Calculated properties

According to transition-state theory on HSE06-D3(BJ)//r²SCAN+rVV10, the reaction [C4H9O3P]H* + Mo(NtBu)2(NMe2)2 → [C4H9O3P]Mo(NtBu)2(NMe2)* + HNMe2 (Mo(NtBu)2(NMe2)2 = bis(tert-butylimido)bis(dimethylamido)molybdenum) at a full inhibitor layer of butylphosphonic acid (bound by BuPO3H2 + OH* → PC4H10O3* + H2O; 3.4 per nm²) on amorphous SiO2 surface with an OH density of 4.1 nm⁻² (10 Pa gas pressure, 1.45 nm² cell) (remark: not checked against measurements; from a constrained structure, not a true saddle; one patch of a glass that a learned potential made; the slab has a lower form; with estimated vibrations) has a log10 of the net rate per site in s⁻¹, ignoring competing reactions (150 °C) of 0.4, a log10 of the net rate per site in s⁻¹, ignoring competing reactions (250 °C) of -1.2 and a log10 of the net rate per site in s⁻¹, ignoring competing reactions (350 °C) of -2.2.
At the transition-state theory on optB88-vdW//r²SCAN+rVV10 level, the reaction O-H* + MoO2Cl2 → O-MoO2Cl* + HCl at a full inhibitor layer of butylphosphonic acid (bound by BuPO3H2 + OH* → PC4H10O3* + H2O; 5.4 per nm²) on amorphous Al2O3 with 7.2 OH per nm² (1.11 nm² cell, gas at 10 Pa) (remark: not checked against measurements; from a constrained structure, not a true saddle; one patch of a glass that a learned potential made; the final products' energy is unknown; the reference layer relaxed to a lower form; the slab has a lower form; with estimated vibrations) shows a log10 of the net rate per site in s⁻¹, ignoring competing reactions (250 °C) of -52.7, a log10 of the net rate per site in s⁻¹, ignoring competing reactions (400 °C) of -41.0 and a log10 of the net rate per site in s⁻¹, ignoring competing reactions (550 °C) of -33.5.
According to transition-state theory on rev-vdW-DF2//r²SCAN+rVV10, the reaction N-H* + WCl5 → N-WCl4* + HCl at a full inhibitor layer of acetylacetone (enol) (bound by Hacac + NH2* → C5H7O2* + NH3; 3.4 per nm²), less one molecule per cell, on amorphous Si3N4 with 4.3 NH2 and 4.3 NH per nm² (1.16 nm² cell, gas at 10 Pa) (remark: not checked against measurements; from a constrained structure, not a true saddle; its edge-sharing tetrahedra may be unusually reactive; one patch of a glass that a learned potential made; the slab has a lower form; the true top may be higher; with estimated vibrations) has a log10 of the net rate per site in s⁻¹, ignoring competing reactions (250 °C) of -7.3, a log10 of the net rate per site in s⁻¹, ignoring competing reactions (400 °C) of -5.5 and a log10 of the net rate per site in s⁻¹, ignoring competing reactions (550 °C) of -4.8.
According to transition-state theory on r²SCAN+rVV10, the reaction [C5H7O2]* + Hf(OtBu)4 → OtBu* + [C5H7O2]Hf(OtBu)3* (Hf(OtBu)4 = tetrakis(tert-butoxo)hafnium) at a full inhibitor layer of acetylacetone (enol) (bound by Hacac + OH* → C5H7O2* + H2O; 3.3 per nm²), less one molecule per cell, on amorphous HfO2 surface with an OH density of 6.7 nm⁻² (10 Pa gas pressure, 1.19 nm² cell) (remark: not checked against measurements; an unconfirmed saddle; crowded by its periodic images; one patch of a glass that a learned potential made; the product can fall back, so it assumes a further step that takes 1 s; with estimated vibrations) has a log10 of the net rate per site in s⁻¹, ignoring competing reactions (150 °C) of -22.5, a log10 of the net rate per site in s⁻¹, ignoring competing reactions (250 °C) of -22.3 and a log10 of the net rate per site in s⁻¹, ignoring competing reactions (350 °C) of -22.2.
At the transition-state theory on optB88-vdW//r²SCAN+rVV10 level, the reaction [C2H5O]* + Ru(chd)(CO)3 → [C2H5O]Ru(chd)(CO)2* + CO (Ru(chd)(CO)3 = tricarbonyl(1,3-cyclohexadiene)ruthenium) at a full inhibitor layer of ethanol (bound by EtOH → C2H5O* + ½ H2; 5.7 per nm²), less one molecule per cell, on Ru(0001) (clean surface) (10 Pa gas pressure, 1.57 nm² cell) (remark: not checked against measurements; a spectator ligand has slipped on or left its metal; from a constrained structure, not a true saddle; the top may be a constrained point on the way into the layer; with estimated vibrations) shows a log10 of the net rate per site in s⁻¹, ignoring competing reactions (150 °C) of -5.5, a log10 of the net rate per site in s⁻¹, ignoring competing reactions (250 °C) of -4.9 and a log10 of the net rate per site in s⁻¹, ignoring competing reactions (350 °C) of -4.4.
At the transition-state theory on rev-vdW-DF2//r²SCAN+rVV10 level, the reaction [C2H5O]* + Ru(EtCp)2 → EtCp* + [C2H5O]Ru(EtCp) (Ru(EtCp)2 = bis(ethylcyclopentadienyl)ruthenium) at a full inhibitor layer of ethanol (bound by EtOH + OH* → C2H5O* + H2O; 4.1 per nm²) on amorphous TiO2 with 4.1 OH per nm² (1.46 nm² cell, gas at 10 Pa) (remark: not checked against measurements; no saddle was found; one patch of a glass that a learned potential made; the products lie above the transition state; with estimated vibrations) shows a log10 of the net rate per site in s⁻¹, ignoring competing reactions (150 °C) of -25.4, a log10 of the net rate per site in s⁻¹, ignoring competing reactions (250 °C) of -19.9 and a log10 of the net rate per site in s⁻¹, ignoring competing reactions (350 °C) of -16.1.
According to transition-state theory on r²SCAN+rVV10, the reaction HfCp2Me2 → Hf(C5H5)2Me* + Me* (HfCp2Me2 = bis(cyclopentadienyl)dimethylhafnium) at a full inhibitor layer of pyridine (bound by pyridine → C5H4N* + ½ H2; 4.7 per nm²) on W(110) (clean surface) (10 Pa gas pressure, 1.48 nm² cell) (remark: not checked against measurements; a higher saddle may lie on the way; the reference layer relaxed to a lower form; with estimated vibrations) has a log10 of the net rate per site in s⁻¹, ignoring competing reactions (150 °C) of -34.4, a log10 of the net rate per site in s⁻¹, ignoring competing reactions (250 °C) of -28.6 and a log10 of the net rate per site in s⁻¹, ignoring competing reactions (350 °C) of -24.6.
According to transition-state theory on rev-vdW-DF2//r²SCAN+rVV10, the reaction SiMe3(NMe2) → SiC5H15N(H)* (in which the surface's O-H bond parts, with what it took from the surface in brackets; SiMe3(NMe2) = (dimethylamino)trimethylsilane) on amorphous WO3 with 4.1 OH/nm² (model of the native oxide on W) (10 Pa gas pressure, 1.46 nm² cell) (remark: this method missed its lab check on sticking probabilities; no saddle was found; one patch of a glass that a learned potential made; the product can fall back, so it assumes a further step that takes 1 s) has a log10 of the net rate per site in s⁻¹, ignoring competing reactions (150 °C) of 2.4, a log10 of the net rate per site in s⁻¹, ignoring competing reactions (250 °C) of -0.8, a log10 of the net rate per site in s⁻¹, ignoring competing reactions (350 °C) of -2.9 and a log10 of the net rate per site in s⁻¹, ignoring competing reactions (450 °C) of -4.5.